DFT results

V_Ga near the Al2SiO5/GaN(0001) interface (6.1 Å into GaN from interface 1, Ga-polarity (0001) face of GaN touching Al2SiO5, 4 bonds to N) was studied in DFT-HSE06 (remark: one site in one model; a metastable level; a broken-symmetry spin state; this method missed its lab check), where its vertical level above valence band of GaN (charge +1 to 0) equals 1.14 eV, its relaxation energy after the vertical transition (charge +1 to 0) equals 0.37 eV, its vertical level above valence band of GaN (charge 0 to +1) equals 0.40 eV, its relaxation energy after the vertical transition (charge 0 to +1) equals 0.37 eV and its mass-weighted displacement ΔQ between the charge states (+1/0) equals 1.7 amu^½ Å. Within PBEsol on HSE06 geometries, a W dopant on a Ga site in zinc-blende GaAs (charge +1, spin 1, about Td symmetry, nucleus: As with 1 W at 2.46 Å and 3 Ga at 2.49 Å, 2.46 Å from the atom with the most spin, mean of 4 alike) (remark: the isotropic part lacks core polarization; in a test radical the isotropic part was over 25% off the all-electron value) is found to have an isotropic ⁷⁵As hyperfine coupling a of -28.4 MHz and an axial ⁷⁵As hyperfine coupling b (A∥ = a + 2b) of -4.03 MHz. Within DFT-r2SCAN, an In atom (neighbours O at 2.01, 2.10, 2.11 and 2.13 Å; nearest metal In at 3.19 Å; 2.47 Å from the defect) at an O vacancy (charge +2; the missing O was bonded to 4 In; nearest metals In at 2.3 Å, In at 2.4 Å, In at 2.5 Å, In at 2.8 Å and Zn at 3.4 Å) in amorphous indium-zinc oxide (2:1 In:Zn) (remark: such values missed their lab check, which had only other elements; a learned potential made the glass) is found to have a quadrupole coupling C_Q of ¹¹⁵In of -225 MHz and a field-gradient asymmetry η of 0.88. the transition state for N diffusion into Al-terminated NiAl(100) (N overlayer of areal density 10.6 nm⁻² (7 atoms per cell), most weakly held atom between its optimal sites on the surface and no more than 2.15 Å beneath it, remainder left adsorbed) was studied in rev-vdW-DF2, where its vibrational frequency of N in the fixed host (lower of two modes across the path) equals 465 cm⁻¹ and its vibrational frequency of N in the fixed host (higher of two modes across the path) equals 758 cm⁻¹.